Simulation summary

Co3Ir4Al in P4/mmm by r2SCAN -> elastic shear modulus 120 GPa, elastic modulus (E) 310 GPa
ordered InSb$_{0.5}$As$_{0.5}$ in No. 92 by r²SCAN+rVV10 -> calculated density 5.37 g/cm^3, decomposition energy ΔE$_{d}$ (compound minus competing phases) 89 meV per atom, cohesive energy E$_{c}$ 2.98 eV per atom
KBiS2 in R-3m by G0W0 from r²SCAN (with r²SCAN's spin-orbit coupling added) -> theoretical min. direct gap (G0W0, incl. SOC) 2.11 eV, theoretical energy difference between the lowest direct and fundamental quasiparticle gaps (G₀W₀ including spin–orbit coupling) 0.33 eV
CsIn$_{3}$Ga$_{2}$O$_{8}$ (cesium indium gallium oxide) in No. 166, (0001) facet by r2SCAN (remark: may be polar) -> surface energy σ 1.9 J/m²